DFT results

1. (010)-oriented VTaO₅ surface in P2₁/m, no. 11, slab thickness = 9.3 Å: LDA ionization potential 6.67 eV